Calculated properties

Formula	System	Theory	Remark	Result
gaseous PH2(NEt2)	name: (diethylamino)phosphine	G0W0@ωB97X-D3(BJ)//ωB97X-D3(BJ)	not checked against measurements	binding energy of occupied level 13, counted from the highest, with levels of like energy grouped 20.8 eV; binding energy of occupied level 14, counted from the highest, with levels of like energy grouped 20.9 eV; binding energy of occupied level 15, counted from the highest, with levels of like energy grouped 23.3 eV; binding energy of occupied level 16, counted from the highest, with levels of like energy grouped 24.5 eV; binding energy of occupied level 17, counted from the highest, with levels of like energy grouped 28.1 eV
gaseous ZrCl4(py)	name: tetrachloro(pyridine)zirconium	G0W0@ωB97X-D3(BJ)//ωB97X-D3(BJ)	not checked against measurements	binding energy of occupied level 13, counted from the highest, with levels of like energy grouped 15.0 eV; binding energy of occupied level 14, counted from the highest, with levels of like energy grouped 15.4 eV; binding energy of occupied level 15, counted from the highest, with levels of like energy grouped 15.9 eV; binding energy of occupied level 16, counted from the highest, with levels of like energy grouped 17.2 eV; binding energy of occupied level 17, counted from the highest, with levels of like energy grouped 17.3 eV; binding energy of occupied level 18, counted from the highest, with levels of like energy grouped 18.8 eV
gaseous WOCl4(SMe2)	name: tetrachloro(dimethyl sulfide)oxotungsten	G0W0@ωB97X-D3(BJ)//ωB97X-D3(BJ)	not checked against measurements	binding energy of occupied level 13, counted from the highest, with levels of like energy grouped 14.7 eV; binding energy of occupied level 14, counted from the highest, with levels of like energy grouped 14.9 eV; binding energy of occupied level 15, counted from the highest, with levels of like energy grouped 14.9 eV; binding energy of occupied level 16, counted from the highest, with levels of like energy grouped 15.0 eV; binding energy of occupied level 17, counted from the highest, with levels of like energy grouped 15.3 eV; binding energy of occupied level 18, counted from the highest, with levels of like energy grouped 16.2 eV
gaseous Fe(CO)2(NO)	name: dicarbonyl(nitrosyl)iron	G0W0@ωB97X-D3(BJ)//ωB97X-D3(BJ)	not checked against measurements; spin-contaminated	binding energy of occupied level 13, counted from the highest, with levels of like energy grouped 16.0 eV; binding energy of occupied level 14, counted from the highest, with levels of like energy grouped 16.4 eV; binding energy of occupied level 15, counted from the highest, with levels of like energy grouped 16.5 eV; binding energy of occupied level 16, counted from the highest, with levels of like energy grouped 16.9 eV; binding energy of occupied level 17, counted from the highest, with levels of like energy grouped 19.5 eV; binding energy of occupied level 18, counted from the highest, with levels of like energy grouped 20.4 eV
gaseous (CF3CO)2O	name: trifluoroacetic anhydride	G0W0@ωB97X-D3(BJ)//ωB97X-D3(BJ)	-	binding energy of occupied level 13, counted from the highest, with levels of like energy grouped 18.2 eV; binding energy of occupied level 14, counted from the highest, with levels of like energy grouped 19.0 eV
gaseous V(NtBu)H3	name: (tert-butylimido)trihydridovanadium	G0W0@ωB97X-D3(BJ)//ωB97X-D3(BJ)	not checked against measurements	binding energy of occupied level 13, counted from the highest, with levels of like energy grouped 27.2 eV
gaseous ZrCl3(OiPr)	name: trichloro(isopropoxo)zirconium	G0W0@ωB97X-D3(BJ)//ωB97X-D3(BJ)	not checked against measurements	binding energy of occupied level 13, counted from the highest, with levels of like energy grouped 17.1 eV; binding energy of occupied level 14, counted from the highest, with levels of like energy grouped 20.0 eV; binding energy of occupied level 15, counted from the highest, with levels of like energy grouped 23.1 eV; binding energy of occupied level 16, counted from the highest, with levels of like energy grouped 24.3 eV; binding energy of occupied level 17, counted from the highest, with levels of like energy grouped 25.0 eV; binding energy of occupied level 18, counted from the highest, with levels of like energy grouped 30.8 eV
gaseous Mo(C2Me2)(CO)4	name: (2-butyne)tetracarbonylmolybdenum	G0W0@ωB97X-D3(BJ)//ωB97X-D3(BJ)	not checked against measurements	binding energy of occupied level 13, counted from the highest, with levels of like energy grouped 15.8 eV; binding energy of occupied level 14, counted from the highest, with levels of like energy grouped 16.2 eV; binding energy of occupied level 15, counted from the highest, with levels of like energy grouped 16.6 eV; binding energy of occupied level 16, counted from the highest, with levels of like energy grouped 18.3 eV; binding energy of occupied level 17, counted from the highest, with levels of like energy grouped 18.8 eV; binding energy of occupied level 18, counted from the highest, with levels of like energy grouped 19.0 eV